DFT results

According to r2SCAN, an O atom (bonded to 1 In, 1 Ga and 1 Zn at 1.78 to 2.13 Å) in amorphous InGaZnO4 of low density (4.75 g/cm³) (defect-free, quenched sample 6) (remark: such values missed their lab check; a learned potential made the glass) has a ¹⁷O quadrupolar coupling constant C_Q of 5.27 MHz and an EFG asymmetry parameter η of 0.54.